Simulation summary

HSE06 predicts that a vacancy on a Si site near the interface of pseudomorphic Ge on (001) Si (7.5 Å deep on the Si side of interface 1, 4 Si bonds at the site) (remark: one site in one model; one charge is only metastable; this method missed its lab check) has an energy level above the valence band of germanium for a vertical change of charge state from 0 to -1 of 0.00 eV, a lattice relaxation energy following the vertical 0 → -1 transition of 0.22 eV, an energy level above the valence band of germanium for a vertical change of charge state from -1 to 0 of -0.38 eV, a lattice relaxation energy following the vertical -1 → 0 transition of 0.17 eV and an offset ΔQ of the potential energy minima in the configuration coordinate diagram, 0/-1 of 3.8 amu^½ Å.
HSE06 predicts that a Ge monovacancy near the interface between Al2O3 and Ge(001) (7.6 Å inside the Ge from Ge/Al2O3 interface 1 (top (001) face of Ge), site with 4 bonds to Ge) (remark: one site in one model; a nearby site is lower; a lower state of another sort isn't counted; not converged with the cell's size; this method missed its lab check) has an energy level above the valence band of germanium for a vertical change of charge state from -2 to -3 of 0.70 eV, a lattice relaxation energy following the vertical -2 → -3 transition of 0.08 eV, an energy level above the valence band of germanium for a vertical change of charge state from -3 to -2 of 0.54 eV, a lattice relaxation energy following the vertical -3 → -2 transition of 0.08 eV and an offset ΔQ of the potential energy minima in the configuration coordinate diagram, -2/-3 of 2.2 amu^½ Å.